With B3LYP-D4/C-PCM, we obtain for the third transition state in the aqueous cleavage of the Si-H bond of SiH(GeH3)2-H (a cluster model of SiGe) by water (helped by NH3) (3 further explicit waters, etchant at 1 mol/L, associative path; at this point: H transfer) a r(Si–H_leaving) of 5.224 Å and an abs(ν_imag) of 1200 cm^-1.
With B3LYP-D4/C-PCM, we obtain for the transition state in the aqueous oxidation of the Si-H bond of SiH-H on an edge of a ten-atom cage cut from silicon and capped with H, as on a (100) face (a cluster model of silicon) by H2SO5 (3 further explicit waters, etchant at 1 mol/L, its parts already together, one-step oxidation; at this point: Si-O forms, H-O forms, Si-H breaks, O-O breaks and H transfer) a r(Si–H_leaving) of 1.582 Å, an abs(ν_imag) of 789 cm^-1, an internuclear distance of the nascent Si–O bond of 2.906 Å and an entering group–reaction centre–leaving group angle of 12 degrees.
Calculations on the third transition state in the aqueous cleavage of the Si-H bond of SiH2(NH2)-H (a cluster model of hydrogen-rich nitride or polysilazane) by OH⁻ (3 further explicit waters, etchant at 1 mol/L, associative path; at this point: Si-O forms) with B3LYP-D4/C-PCM yield a r(Si–H_leaving) of 1.493 Å, an abs(ν_imag) of 145 cm^-1, an internuclear distance of the nascent Si–O bond of 2.535 Å and an entering group–reaction centre–leaving group angle of 76 degrees.
Calculations on the transition state of the gas-phase reaction MoH2Cp2 + Si(OCH3)(OSiH3)3 → MoH(CH3O)Cp2 + SiH(OSiH3)3 (singlet path; second reactant: a molecular model of a methoxy group; surface modeled: silica) with ωB97X-D3(BJ) yield a distance between the Si and H atoms of the bond being made of 1.56 Å and a MBO(Si···H) for the bond being formed of 0.72.
Calculations on the second transition state in the aqueous oxidation of the Si-H bond of Si(OH)3-H by H2O2 with F⁻ (3 further explicit waters, etchant at 1 mol/L, its parts already together, multistep oxidation; at this point: H-O forms, Si-H breaks, O-O breaks and H transfer) with B3LYP-D4/C-PCM yield a r(Si–H_leaving) of 1.606 Å and an abs(ν_imag) of 685 cm^-1.
Calculations on the insertion reaction SiH(CH3)3 + SiCl2 → CH3Si(CH3)2SiHCl2 in the gas phase with ωB97X-D3(BJ) yield a separation in the product of the silicon and hydrogen atoms whose bond was cleaved of 3.30 Å, a Mayer bond order between the formerly bonded Si and H atoms in the product of 0.00, a Si-Si distance (new bond in the product) of 2.32 Å, a Si-Si Mayer bond order (new bond in the product) of 0.89, a new Si–H bond length in the product of 1.48 Å and a Si–H Mayer bond order in the product (new bond) of 0.94.
Calculations on the second transition state in the aqueous cleavage of the Si-H bond of Si-H at a corner of a ten-atom cage cut from silicon and capped with H, as on a (111) face (a cluster model of silicon) by F⁻ with NH4⁺ (3 further explicit waters, etchant at 1 mol/L, its parts already together, associative path; at this point: Si-H breaks and H transfer) with B3LYP-D4/C-PCM yield a r(Si–H_leaving) of 2.170 Å and an abs(ν_imag) of 1164 cm^-1.
Calculations on the fifth transition state in the aqueous cleavage of the Si-H bond of SiF3-H by HF2⁻ with NH4⁺ (3 further explicit waters, etchant at 1 mol/L, its parts already together, associative path; at this point: Si-H breaks and H transfer) with B3LYP-D4/C-PCM yield a r(Si–H_leaving) of 1.688 Å and an abs(ν_imag) of 573 cm^-1.
Calculations on the second transition state in the aqueous oxidation of the Si-H bond of SiH(SiH3)F-H (a cluster model of silicon) by peracetic acid (3 further explicit waters, etchant at 1 mol/L, multistep oxidation; at this point: H-O forms, Si-H breaks, O-O breaks and H transfer) with B3LYP-D4/C-PCM yield a r(Si–H_leaving) of 1.584 Å and an abs(ν_imag) of 541 cm^-1.
With ωB97X-D3(BJ), we obtain for the gas-phase protolysis SiH2IN(CH3)2 + HI → SiHI2N(CH3)2 + H2 a Si–H interatomic distance for the bond that reacts in the first reactant of 1.48 Å, a Mayer bond order of the reacting Si-H bond in the first reactant of 0.95, a Hirshfeld atomic charge on silicon in reactant 1 of 0.32 e, a H–I bond length (reacting bond, second reactant) of 1.61 Å and a MBO(H–I) for the reacting bond in the second reactant of 0.99.
With B3LYP-D4/C-PCM, we obtain for the transition state in the aqueous oxidation of the Si-H bond of SiH(GeH3)2-H (a cluster model of SiGe) by H2O2 with HCl (3 further explicit waters, etchant at 1 mol/L, its parts already together, one-step oxidation; at this point: Si-O forms, H-O forms, Si-H breaks, O-O breaks and H transfer) a r(Si–H_leaving) of 1.573 Å, an abs(ν_imag) of 798 cm^-1, an internuclear distance of the nascent Si–O bond of 2.960 Å and an entering group–reaction centre–leaving group angle of 8 degrees.
With B3LYP-D4/C-PCM, we obtain for the transition state in the aqueous oxidation of the Si-H bond of SiH-H on an edge of a ten-atom cage cut from silicon and capped with H, as on a (100) face (a cluster model of silicon) by H2O2 with HF (3 further explicit waters, etchant at 1 mol/L, its parts already together, one-step oxidation; at this point: Si-O forms, H-O forms, Si-H breaks, O-O breaks and 4 H transfers) a r(Si–H_leaving) of 1.543 Å, an abs(ν_imag) of 519 cm^-1, an internuclear distance of the nascent Si–O bond of 1.884 Å and an entering group–reaction centre–leaving group angle of 63 degrees.
Calculations on the transition state in the aqueous cleavage of the Si-H bond of Si(SiH3)(OH)2-H (a cluster model of silicon) by acid hydrolysis with H3O⁺ (3 further explicit waters, etchant at 1 mol/L, direct path with no adduct; at this point: Si-O forms, Si-H breaks and 2 H transfers) with B3LYP-D4/C-PCM yield a r(Si–H_leaving) of 1.710 Å, an abs(ν_imag) of 851 cm^-1, an internuclear distance of the nascent Si–O bond of 1.883 Å and an entering group–reaction centre–leaving group angle of 177 degrees.
Calculations on the gas-phase protolysis SiH2Cl2 + CH3CH2OH → SiHCl2OCH2CH3 + H2 with ωB97X-D3(BJ) yield a Si–H interatomic distance for the bond that reacts in the first reactant of 1.47 Å, a Mayer bond order of the reacting Si-H bond in the first reactant of 0.94, a Hirshfeld atomic charge on silicon in reactant 1 of 0.35 e, a H–O bond length (reacting bond, second reactant) of 0.96 Å and a MBO(H–O) for the reacting bond in the second reactant of 0.98.
With B3LYP-D4/C-PCM, we obtain for the transition state in the aqueous oxidation of the Si-H bond of Si-H at a corner of a ten-atom cage cut from silicon and capped with H, as on a (111) face (a cluster model of silicon) by H2SO5 (3 further explicit waters, etchant at 1 mol/L, its parts already together, one-step oxidation; at this point: Si-O forms, H-O forms, Si-H breaks, O-O breaks and H transfer) a r(Si–H_leaving) of 1.589 Å, an abs(ν_imag) of 804 cm^-1, an internuclear distance of the nascent Si–O bond of 2.945 Å and an entering group–reaction centre–leaving group angle of 11 degrees.
With B3LYP-D4/C-PCM, we obtain for the first transition state in the aqueous cleavage of the Si-H bond of Si(SiH3)2(OH)-H (a cluster model of silicon) by HF2⁻ with NH4⁺ (3 further explicit waters, etchant at 1 mol/L, its parts already together, associative path; at this point: Si-F forms and 2 H transfers) a r(Si–H_leaving) of 1.514 Å, an abs(ν_imag) of 114 cm^-1, an internuclear distance of the nascent Si–F bond of 2.252 Å and an entering group–reaction centre–leaving group angle of 177 degrees.
With ωB97X-D3(BJ), we obtain for the transition state of the gas-phase insertion SiH(N(CH3)2)3 + SiCl2 → CH3N(CH3)Si(N(CH3)2)(SiHCl2)N(CH3)CH3 (on the S = 0 spin surface) a bond-breaking Si···H distance of 1.79 Å, a Mayer bond order for the Si-H bond being cleaved of 0.32, an interatomic distance of the nascent Si-Si bond of 2.48 Å, a Mayer bond order of the nascent Si–Si bond of 0.60, a distance between the Si and H atoms of the bond being made of 1.62 Å and a MBO(Si···H) for the bond being formed of 0.57.
Calculations on the second intermediate in the aqueous cleavage of the Si-H bond of Si(SiH3)F2-H (a cluster model of silicon) by acid hydrolysis with H3O⁺ (3 further explicit waters, etchant at 1 mol/L, associative path; at this point: adduct) with B3LYP-D4/C-PCM yield a r(Si–H_leaving) of 1.480 Å, a silicon–oxygen distance in the new bond of 1.716 Å and an angle of the new bond relative to the bond to the leaving group of 116 degrees.
With B3LYP-D4/C-PCM, we obtain for the first transition state in the aqueous oxidation of the Si-H bond of SiH(GeH3)2-H (a cluster model of SiGe) by ClO⁻ (3 further explicit waters, etchant at 1 mol/L, multistep oxidation; at this point: Si-O forms) a r(Si–H_leaving) of 1.483 Å, an abs(ν_imag) of 82 cm^-1, an internuclear distance of the nascent Si–O bond of 2.295 Å and an entering group–reaction centre–leaving group angle of 81 degrees.
With ωB97X-D3(BJ), we obtain for the protonolysis reaction SiHCl(CH3)2(g) + H2(g) → SiH2ClCH3(g) + CH4(g) a length of the newly formed Si–H bond in the first product of 1.48 Å, a Mayer bond order of the first product's new silicon–hydrogen bond of 0.95, a first product's Hirshfeld charge on silicon of 0.35 e, a H-C distance (new bond, second product) of 1.10 Å and a BO_Mayer(H–C) of the new bond in product 2 of 1.00.
With B3LYP-D4/C-PCM, we obtain for the second transition state in the aqueous cleavage of the Si-H bond of SiH(SiH3)2-H (a cluster model of silicon) by HF (4 further explicit waters, etchant at 1 mol/L, associative path; at this point: Si-H breaks and 2 H transfers) a r(Si–H_leaving) of 1.766 Å and an abs(ν_imag) of 865 cm^-1.
With ωB97X-D3(BJ), we obtain for the gas-phase reaction Rh(hfac)(CO)2 + SiH2Cl2 → RhH(SiHCl2)(hfac)(CO)2 (hfac: hexafluoroacetylacetonate) a separation in the product of the silicon and hydrogen atoms whose bond was cleaved of 2.60 Å, a Mayer bond order between the formerly bonded Si and H atoms in the product of 0.04, a new Rh–Si bond length in the product of 2.29 Å, a Rh–Si Mayer bond order in the product (new bond) of 0.98, a new Rh–H bond length in the product of 1.54 Å and a Rh–H Mayer bond order in the product (new bond) of 0.90.
Calculations on the third transition state in the aqueous oxidation of the Si-H bond of Si(SiH3)2(OH)-H (a cluster model of silicon) by peracetic acid with HF (3 further explicit waters, etchant at 1 mol/L, its parts already together, multistep oxidation; at this point: H-O forms, Si-H breaks, O-O breaks and 3 H transfers) with B3LYP-D4/C-PCM yield a r(Si–H_leaving) of 1.591 Å and an abs(ν_imag) of 575 cm^-1.
With B3LYP-D4/C-PCM, we obtain for the first transition state in the aqueous oxidation of the Si-H bond of Si(SiH3)(OH)2-H (a cluster model of silicon) by H2O2 with HF (3 further explicit waters, etchant at 1 mol/L, its parts already together, multistep oxidation; at this point: Si-O forms and 2 H transfers) a r(Si–H_leaving) of 1.486 Å, an abs(ν_imag) of 417 cm^-1, an internuclear distance of the nascent Si–O bond of 1.867 Å and an entering group–reaction centre–leaving group angle of 91 degrees.